GdRu2Al10 in Cmcm, No. 63, (1 1 1) surface, terminated by 1.5 Al (out of 2 Al) over 2 Al and GdAl and, on the other side, terminated by 0.5 Al (out of 2 Al) over 2 Al, Al and Al / r2SCAN / avg. surface energy γs 1.74 J/m^2 / mean tensile surface stress averaged over in-plane directions 1.3 N/m
pseudowollastonite (monocalcium silicate) in C2/c, No. 15, (0 1 0) surface, terminated by Ca4Si2O10 over 2 Si, from the bulk band edges / r2SCAN / electron affinity 1.3 eV
AgOF in P-1, (010) surface, ending in F over Ag, from the bulk band edges / HSE06 / electron affinity 4.7 eV
Sc4RuPt3 in P4/mmm, (100) surface, ending in 4 Sc over RuPt3 / r2SCAN / E_vac − EF 3.6 eV
barium disulfide (BaS2) in C2/c, No. 15, substitutional Cl impurity at the S site, at the chemical potential limit most favorable to the defect / r2SCAN+rVV10 with HSE06 band edges / E_f(q = +1, EF = E_VBM) 0.13 eV / E_f(q = 0, EF = E_VBM) 1.56 eV / E_f(q = -1, EF = E_VBM) 3.01 eV
SrSeO4 in P21/c, Sm on Sr's site / HSE06 (remark: 4f levels left out) / (1+/1-) charge transition level above the VBM 4.52 eV / (1+/1-) charge transition level below the CBM 1.44 eV
zinc-blende InP in F-43m, Mg on In's site next to a vacancy of In / HSE06 (remark: Mg_In–v_In(0) can rearrange into a lower defect; the host may rearrange around Mg_In–v_In(0); Mg_In–v_In can rearrange into a lower defect) / (0/3-) charge transition level above the VBM 1.17 eV / (0/3-) charge transition level below the CBM 0.18 eV
Sr2RhN in P4/mmm, No. 123, (0 0 1) surface, terminated by Rh over Sr2N / r2SCAN+rVV10 / E_vac − EF 3.2 eV
Rb2CuBr2Cl2 in Cmce, (110) surface, ending in Cl over Br, from the bulk band edges / HSE06 / electron affinity 4.8 eV
monoclinic HfO2 in P21/c, Ba on Hf's site next to N on O's site / HSE06 (remark: Ba_Hf–N_O(0) has rearranged away from the named sites; the host may rearrange around Ba_Hf–N_O(0)) / metastable (1+/0) charge transition level above the VBM 1.99 eV / metastable (1+/0) charge transition level below the CBM 3.70 eV / metastable (0/1-) charge transition level above the VBM 1.94 eV / metastable (0/1-) charge transition level below the CBM 3.75 eV
NaGaCr2O8 in C2/m, No. 12, (1 1 0) surface, terminated by half a layer of O over Cr, half a layer of O and 2 O, from the bulk band edges / r2SCAN / electron affinity 7.1 eV
Ca2AgBiS4 in Fmm2, No. 42, Ag antisite on the Ca site / r2SCAN with HSE06 band edges (remark: further charges may be stable) / (0/1-) charge transition level above the VBM 0.19 eV / (0/1-) charge transition level below the CBM 1.12 eV
Ca2Sn2S5 in Cmc21, No. 36, (1 0 0) surface, terminated by Ca2Sn2S5 over Ca2Sn2S5, from the bulk band edges / HSE06 / ionisation energy 5.6 eV
Sr2CaBi2 in P-3m1, No. 164, (10-11) surface, terminated by Sr over Bi / r2SCAN+rVV10 / surface energy per unit area 0.6 J/m^2
Ba2SrWO6 in R-3, No. 148, substitutional Li impurity at the Sr site / HSE06 / (1+/1-) charge transition level above the VBM 1.34 eV / (1+/1-) charge transition level below the CBM 3.10 eV
scandium sesquitelluride (Sc2Te3) in P21/m, No. 11, (1 0 -2) surface, terminated by Te over ScTe, from the bulk band edges / r2SCAN+rVV10 / ionisation energy 5.2 eV